Si: the Si(001) surface with 3 O added, structure 5391d0 by PBEsol => ΔE vs. initial structure -4.79 eV